First-principles data

When a phosphorus–vacancy defect pair (P_Si–Va_Si) in low quartz (SiO2) (charge 0, spin 1/2, about C1 symmetry, nucleus: O with 1 O at 1.33 Å, part of the defect and with the most spin) is calculated with r2SCAN on HSE06 geometries, the quadrupole coupling eQVzz/h of ¹⁷O is 20.0 MHz and the net spin on the atom (in its Voronoi cell) is 0.711 electrons. When a Zn atom (bonded to 4 O; 3.95 Å from the defect) at an O vacancy (charge 0; the missing O was bonded to 2 Ga and 1 Zn; nearest metals Zn at 1.4 Å, Ga at 1.6 Å, Ga at 2.6 Å, Ga at 3.2 Å and Zn at 3.5 Å) in amorphous InGaZnO4 (cooled at 3 K/ps) is calculated with r²SCAN (remark: not checked against measurements; a learned potential made the glass; with the core hole its sign may differ), the initial-state Zn 1s binding-energy shift (relative to its element's mean in the defect-free film) is 0.06 eV and the initial-state Zn 1s binding-energy shift (relative to the same atom without the defect) is -0.25 eV. We ran RPBE//rev-vdW-DF2 on the elementary step CHCHCHCHCH* + * → CHCHCHCHC* + H* on Ru(10-11) (remark: not checked against measurements) and found that its reaction energy (each species adsorbed separately) is -0.63 eV. We ran HISS on a scandium atom occupying a hafnium lattice site (Sc_Hf) in monoclinic HfO2 (net magnetization 2 μB (q = +1), 1 μB (q = 0)) (remark: the same atoms are lower as another defect) and found that its mass-weighted displacement ΔQ between the charge states (+1/0) is 3.17 amu^½ Å and its largest displacement of an atom between the charge states (+1/0) is 0.17 Å.